Simulation summary

compound & space group & system & method & remark & result \\
\hline
Co_5 cluster on the clean MgO(100) surface & - & most stable three-dimensional or standing geometry & r2SCAN+rVV10 & - & shortest Co-Co distance within the cluster 2.25 Å; shortest distance to a surface O atom 2.01 Å; net Bader charge on the cluster -0.30 e; net Hirshfeld spin moment on the cluster 10.7 μB; adhesion energy against the free cluster frozen in this shape (positive if bound) 4.08 eV \\
dissociative electron capture by gaseous Ca(O$_2$CH)$_2$ to form the Ca(O$_2$CH)⁻ anion and neutral O$_2$CH & - & - & PBE0-D3(BJ)//ωB97X-D3(BJ) & not checked against measurements & thermochemical threshold energy at 0 K 4.80 eV \\
the aqueous cleavage of the Si-Si bond of Si(SiH3)2(OH)-SiH3 (a cluster model of silicon) by water & - & 6 further explicit waters, in pure water, associative path & LC-ωPBE-D3(BJ)/SMD//B3LYP-D4 & this method missed its lab check & Gibbs energy of the reactant complex relative to the separated reactants (25 °C) 15.6 kJ/mol; Gibbs energy of the first transition state relative to the separated reactants (Si-O forms and 2 H transfers, 25 °C) 102.6 kJ/mol; Gibbs energy of the first intermediate relative to the separated reactants (adduct, 25 °C) 95.0 kJ/mol; Gibbs energy of the second transition state relative to the separated reactants (Si-Si breaks and H transfer, 25 °C) 104.3 kJ/mol; Gibbs energy of the second intermediate relative to the separated reactants (with the bond broken and a new group on the center, 25 °C) 97.5 kJ/mol; Gibbs energy of the product complex relative to the separated reactants (25 °C) -62.0 kJ/mol \\
the gas-phase reaction TaCl2(OiPr)3 → TaCl2(OiPr)2 + OiPr & - & - & PBE0-D3(BJ) & - & Ta-O distance to the leaving ligand in the reactant 1.849 Å; total Wiberg-Mayer bond order to the leaving ligand 1.08; relaxed force constant of the bond that breaks 434 N/m; Bader charge on the leaving ligand in the reactant -0.53 e; electronic dissociation energy to unrelaxed fragments 511 kJ/mol \\
amorphous phase of In-Ga-Zn-O with 2:3:1 cation stoichiometry & - & Zn atom (bonded to 5 O at 1.97 to 2.22 Å), defect-free, melt-quenched sample 1 & DFT (r2SCAN) & such values missed their lab check; a learned potential made the glass & quadrupole coupling C_Q of ⁶⁷Zn -17.4 MHz; field-gradient asymmetry η 0.64 \\
amorphous InGaZnO4 of low density (5.24 g/cm³) & - & Ga atom (bonded to 4 O at 1.81 to 1.99 Å), defect-free, quenched sample 6 & DFT (r2SCAN) & such values missed their lab check; a learned potential made the glass & quadrupole coupling C_Q of ⁷¹Ga 24.7 MHz; field-gradient asymmetry η 0.39 \\
CH$_2$N(ads) → CH$_2$(ads) + N(ads) on the Ru(10-11) surface & - & - & harmonic transition-state theory on rev-vdW-DF2 & this method missed its lab check on barriers & log10 of the forward rate constant in s⁻¹ (200 °C) 1.7; log10 of the forward rate constant in s⁻¹ (300 °C) 3.8; log10 of the forward rate constant in s⁻¹ (400 °C) 5.2; log10 of the backward rate constant in s⁻¹ (300 °C, per site at unit coverages) -2.2 \\
Si-Ge oxidation reaction of SiH(GeH$_3$)$_2$-GeH$_3$ (a molecular model of SiGe) with aqueous peroxyacetic acid & - & multistep oxidation in 1 M etchant with 3 extra explicit solvent waters & ωB97M-V/SMD//B3LYP-D4 & this method missed its lab check & electronic energy of the reactant complex relative to the separated reactants -33.3 kJ/mol; electronic energy of the first transition state relative to the separated reactants (Si-O forms and 2 H transfers) 44.7 kJ/mol; electronic energy of the intermediate relative to the separated reactants (adduct) 42.9 kJ/mol; electronic energy of the second transition state relative to the separated reactants (Ge-O forms, Si-Ge breaks, O-O breaks and 2 H transfers) 69.9 kJ/mol; electronic energy of the product complex relative to the separated reactants -455.3 kJ/mol \\
monoclinic hafnium oxide & - & v$_{O}$-In$_{Hf}$ pair, q = +2, S = 1/2, 3-fold coordinated O site with a mean Hf–O distance of 2.08 Å, approximate C1 symmetry & DD-PBE0 on HSE06 geometries & - & net spin on all the Hf atoms -0.03 electrons; net spin on all the In atoms 0.00 electrons; net spin on all the O atoms 1.03 electrons \\
Σ5 (001) twist grain boundary in rock-salt TaC & - & - & LAK + Landauer transport & the same calculation in r2SCAN missed its lab check on pure metals' clean boundaries & specific resistance 2.27 fΩ m²; mean electron reflection probability 68.2 %; Landauer conductance per area 0.3007 ×10¹⁵ S/m² \\
In-Zn-O in the amorphous phase (In:Zn at. ratio 1:3) & - & Zn atom (bonded to 4 O; to 3 O without the defect; 2.80 Å from the defect) at an O vacancy (charge +2; the missing O was bonded to 2 In and 2 Zn; nearest metals In at 1.6 Å, Zn at 2.8 Å, In at 2.8 Å, Zn at 3.2 Å and Zn at 3.2 Å) & LAK on r2SCAN geometries & such values missed their lab check; a learned potential made the glass; includes a lasting rearrangement of the glass & quadrupole coupling C_Q of ⁶⁷Zn 25.1 MHz \\
Rh + Pt system (two neutral atoms in free space) & - & zero of energy at infinitely separated atoms, lowest electronic state obtained & scalar-relativistic Hartree-Fock & not checked against measurements; lacks spin-orbit coupling, which matters here & interaction energy (1.1 Å apart) 158.0 eV; interaction energy (1.2 Å apart) 99.59 eV; interaction energy (1.3 Å apart) 64.16 eV; interaction energy (1.4 Å apart) 40.93 eV; interaction energy (1.5 Å apart) 26.07 eV; interaction energy (1.6 Å apart) 16.81 eV \\
molybdenum & Im-3m, no. 229 & C interstitial at a ⟨100⟩ edge dislocation, Burgers vector b = ⟨100⟩, ξ = ⟨011⟩, glide on (011), linear defect density of 1 per 8.9 Å & RPBE on PBEsol geometries & the same calculation in r2SCAN missed its lab check in other metals & binding energy to the dislocation (positive if they attract) 2.41 eV \\
TiPdGe & Pnma & r2SCAN structure, axes b < a < c & DFT (r2SCAN) & its Fermi surface is small, so slight doping could change this greatly & product ρλ of resistivity and mean free path (constant mean free path, along a) 194 ×10⁻¹⁶ Ω m²; product ρλ of resistivity and mean free path (constant mean free path, along b) 127 ×10⁻¹⁶ Ω m²; product ρλ of resistivity and mean free path (constant mean free path, along c) 170 ×10⁻¹⁶ Ω m²; product ρλ of resistivity and mean free path (constant mean free path, from the conductivity's mean over directions) 159 ×10⁻¹⁶ Ω m² \\
interstitial Cl in a stack of amorphous HfO2 between TiN(001) electrodes with 5.2 more O per nm² & - & 2.3 Å from the electrode's outer plane at interface 1, 8.6×10¹³ per cm² & LAK & one site in one model; the defect moves or rebonds away from this site; includes a wider rearrangement of the stack; only its sign was checked against measurements & shift of the electron barrier (positive if the effective work function rises) -0.18 eV \\
strontium-doped wurtzite ZnO (16.7% of cation sites) & - & stress-free, one Zn$_{40}$Sr$_8$O$_{48}$ SQS, homogeneous ferroelectric reversal along the path through the layered-hexagonal nonpolar reference & r2SCAN+rVV10 & this method missed its lab check; real films switch at far lower fields & intrinsic coercive field from the path's steepest slope (forward) 18.7 MV/cm; intrinsic coercive field from the path's steepest slope (backward) 17.0 MV/cm \\
amorphous SiO$_2$ surface bearing 4.1 OH groups per nm² & - & reaction O-[C4H12NSi]* + MoF6 → O-MoF5* + [C4H12NSi]F at a full inhibitor layer of bis(dimethylamino)dimethylsilane (bound by SiMe2(NMe2)2 + H* → SiC4H12N* + C2H7N; 2.1 per nm²), A = 1.45 nm² per cell & HSE06-D3(BJ)//r2SCAN+rVV10 & not checked against measurements; its electronic state is in doubt; one patch of a glass that a learned potential made; the slab has a lower form & transition-state energy (relative to the separated reactants) 1.79 eV; activation barrier (from the adsorbed state) 2.30 eV; reaction energy (from the separated reactants to the separated products) 0.21 eV \\
silicon & - & v$_{Si}$-Sb$_{Si}$ pair, charge -2, spin 1/2, about D3d symmetry, nucleus: Si with 3 Si at 2.34 to 2.39 Å and 1 Sb at 2.82 Å, with the most spin, mean of 6 alike & DD-PBE0 on HSE06 geometries & probably depends on the cell's size; sensitive to the k-mesh & net spin on the atom (in its Voronoi cell) 0.067 electrons \\
N$_2$ molecule at an interstitial site in amorphous InGaZnO with an In:Ga:Zn ratio of 2:1:3 & - & E$_C$ − E$_F$ = 0 eV, reference: N$_2$(g) & hybrid DFT (HSE06) & a learned potential made the glass; not checked against measurements; without dispersion & standard deviation over sites beside voids of the formation energy (charge 0) 0.58 eV \\
rutile magnesium fluoride & - & Zr$_{Mg}$ & DD-RSH-CAM & - & zero phonon line (hole capture at charge +1) 8.44 eV; relaxation energy (hole capture at charge +1) 1.86 eV; mean phonon energy (hole capture at charge +1) 65 meV; lower bound on the Huang Rhys factor (hole capture at charge +1) 28.4; classical barrier to nonradiative capture (hole capture at charge +1) 5.85 eV; emission peak if radiative (hole capture at charge +1) 6.59 eV \\
F + Au system (two neutral atoms in free space) & - & zero of energy at infinitely separated atoms, lowest electronic state obtained & scalar-relativistic PBE0 & not checked against measurements & interaction energy (0.6 Å apart) 585.0 eV; interaction energy (0.7 Å apart) 333.8 eV; interaction energy (0.8 Å apart) 198.0 eV; interaction energy (0.9 Å apart) 119.6 eV; interaction energy (1 Å apart) 71.96 eV; interaction energy (1.1 Å apart) 42.26 eV \\
wurtzite-type GaN with zinc substituted on 16.7% and hafnium on 16.7% of the cation sites & - & (0001) epitaxial film, 0% biaxial strain, alloy modeled by one Ga$_{32}$Zn$_8$Hf$_8$N$_{48}$ SQS & r2SCAN+rVV10 & this method missed its lab check & optical permittivity perpendicular to c 5.91; optical permittivity along c 6.10 \\
D022 titanium trialuminide & - & r2SCAN-optimized geometry & LAK + Boltzmann transport with a constant mean free path & the same calculation in r2SCAN missed its lab check & apparent carrier density from the size of the mean Hall coefficient at 295 K 2.81 ×10²² cm⁻³; Hall mobility at 295 K per nm of mean free path 1.56 cm²/(V s) \\
amorphous Al$_2$O$_3$ surface bearing 7.2 OH groups per nm² & - & reaction [C4H12NSi]* + Mo(C6H6)2 → [C4H12NSi]Mo(C6H6)* + C6H6 at a full inhibitor layer of bis(dimethylamino)dimethylsilane (bound by SiMe2(NMe2)2 + H* → SiC4H12N* + C2H7N; 1.8 per nm²), supercell area 1.11 nm², p$_{gas}$ = 10 Pa & transition-state theory on r2SCAN+rVV10 & not checked against measurements; a structure isn't fully relaxed; from a constrained structure, not a true saddle; one patch of a glass that a learned potential made; the slab has a lower form; the true top may be higher; with estimated vibrations & log10 of the reaction probability per collision (250 °C) -20.7 \\
gas-phase dissociation SiF3(hfac)⁺ (rearranged) → SiF3⁺ + hfac & - & hfac: hexafluoroacetylacetonato & ωB97M-V//ωB97X-D3(BJ) & not checked against measurements & dissociation energy at 0 K 3.26 eV \\
β-Si3N4(0001) with 6.0 OH and 6.0 NH per nm² & - & reaction O-H* + RuCpEt(CO)2 → O-Ru(C5H5)(CO)2* + C2H6 (RuCpEt(CO)2 = dicarbonyl(cyclopentadienyl)(ethyl)ruthenium), 1.50 nm² cell & optB88-vdW//r2SCAN+rVV10 & r2SCAN+rVV10 missed its lab check on barriers; the slab has a lower form & activation barrier (from the adsorbed state) 1.30 eV; transition-state energy (relative to the separated reactants) 0.47 eV \\
electron-induced dipolar dissociation of gaseous ZnBrI into Br⁻ and ZnI⁺ & - & - & B2GP-PLYP-D3(BJ)//ωB97X-D3(BJ) & not checked against measurements & thermochemical threshold energy at 0 K 8.78 eV \\
[Ni(C$_6$H$_5$O$_7$)(H$_2$O)$_3$]− in water & - & octahedral, triplet, ligand bound by 1 alcohol OH and 2 carboxyl O, protonated at coordinated alcohol O; ligand, in any protonation state: citrate & B3LYP-D4/C-PCM with no outer waters & - & bond length from Ni to the ligand's carboxyl O 2.037 Å; bond length from Ni to the ligand's alcohol OH 2.051 Å; shortest bond length from Ni to water 2.104 Å; longest bond length from Ni to water 2.114 Å \\
the reaction AlHCl* → AlCl* + H* on Al-terminated RuAl(100) & - & - & rev-vdW-DF2 & this method missed its lab check & activation barrier from the adsorbed reactant 0.87 eV \\
gaseous ZrF4(py) & - & name: tetrafluoro(pyridine)zirconium & ωB97M-V without VV10//ωB97X-D3(BJ) & - & dipole moment 7.52 D \\
3-atom iridium cluster on an unsupported MoS$_2$ monolayer with one out of 16 upper-layer S atoms missing & - & unreacted with the surface & r2SCAN+rVV10 & this method missed its lab check & energy of the heaped or upright form less the flat-lying form 1.28 eV \\
Si–O bond cleavage in the silicon oxynitride cluster model Si(OSiH$_3$)$_2$(NH$_2$)-OSiH$_3$ by H$_3$PO$_4$ in aqueous solution & - & 3 additional explicit water molecules, 1 M etchant, associative mechanism & ωB97M-V/SMD//B3LYP-D4 & this method missed its lab check & Gibbs energy of the reactant complex relative to the separated reactants (25 °C) 13.1 kJ/mol; Gibbs energy of the first transition state relative to the separated reactants (Si-O forms and H transfer, 25 °C) 40.8 kJ/mol; Gibbs energy of the first intermediate relative to the separated reactants (adduct, 25 °C) -21.3 kJ/mol; Gibbs energy of the second transition state relative to the separated reactants (Si-O forms, 25 °C) 26.9 kJ/mol; Gibbs energy of the second intermediate relative to the separated reactants (adduct, 25 °C) 3.6 kJ/mol; Gibbs energy of the third transition state relative to the separated reactants (3 H transfers, 25 °C) 25.7 kJ/mol \\